Simulation summary

compound & symmetry & functional & remark & average first-shell bond length around the Se site [angstrom] \\
\hline
In2GaAlSe6 & R3, no. 146 & PBEsol & doubtful: the result may have an error that comes from the set-up or the analysis & 2.620 \\